First-principles data

compound; symmetry; theory; E_f [eV atom⁻¹]
Cu3MnSe4; P-43m; DFT-r2SCAN; -0.4